Simulation summary

Within r²SCAN+rVV10, (2,4-dimethylpentadienyl)(ethylcyclopentadienyl)ruthenium adsorbed on a full inhibitor layer of (dimethylamino)trimethylsilane (bound by SiMe3(NMe2) → SiC5H14N* + ½ H2; 1.9 per nm²), less one molecule per cell, on bare (0001) face of ruthenium (1.57 nm² surface unit cell) is found to have a shortest distance from the molecule's H to the surface's Ru of 2.04 Å, a Ru height of the precursor above the pristine layer's top heavy atom of -0.2 Å and a Bader net charge of the adsorbate of -0.04 e.